First-principles data

We ran OFR2 on orthorhombic Mo2NbSnS8 in Amm2, no. 38 (ε_[001] = -2.4%, uniaxial) and found that its electronic density of states near the Fermi level (within about 0.4 eV) is 0.401 states/eV per atom.
When monoclinic Mg8Cu5AuGe2 in C2/m, no. 12 (at a pressure of 8 GPa) is calculated with HSE, the electronic density of states near the Fermi level (within about 0.4 eV) is 0.218 states/eV per atom.